{"formula": "sodium lithium rhenium iodide NaLiReI6", "sg": "P312", "xc": "r2SCAN+rVV10", "remark": "not the ground state", "E_f [eV/atom]": -0.91}
{"formula": "Sc4P3Se", "sg": "Pm-3m", "xc": "DFT (PBEsol)", "E_f [eV/atom]": -1.64}
{"formula": "In2SnSe3", "sg": "P21/m", "xc": "hybrid DFT (HSE06)", "E_f [eV/atom]": -0.45}
{"formula": "InGa3As2Sb2", "sg": "Cm", "xc": "DFT (PBEsol)", "E_f [eV/atom]": -0.14}
{"formula": "Nb2WCN2", "sg": "P-6m2", "xc": "DFT (r2SCAN)", "E_f [eV/atom]": -0.74}
{"formula": "intermetallic MgLa3Y2", "sg": "P4/mmm", "xc": "BLYP", "remark": "doubtful: it includes the strain energy of another functional's geometry", "E_f [eV/atom]": 0.03}
{"formula": "Ti4IrAu", "sg": "P4/mmm", "xc": "BLYP", "remark": "doubtful: it includes the strain energy of another functional's geometry", "E_f [eV/atom]": -0.53}
{"formula": "Ti6C2N", "sg": "P42/mnm", "xc": "PET-OMAD-S (machine-learned potential)", "E_f [eV/atom]": -0.99}
{"formula": "La2Ru2Al", "sg": "C2/c", "xc": "MACE-MPA-0 (machine-learned potential)", "E_f [eV/atom]": -0.43}
{"formula": "strontium hafnium titanium oxide Sr4Hf2Ti2O11", "sg": "Pm", "xc": "hybrid DFT (HSE06)", "remark": "doubtful: it includes the strain energy of another functional's geometry", "E_f [eV/atom]": -3.20}
{"formula": "Ag2GeTe3", "sg": "Imm2", "xc": "DFT (PBEsol)", "E_f [eV/atom]": -0.02}
{"formula": "intermetallic ZrRhPdAl", "sg": "I-4m2", "xc": "AM05", "remark": "doubtful: it includes the strain energy of another functional's geometry", "E_f [eV/atom]": -0.86}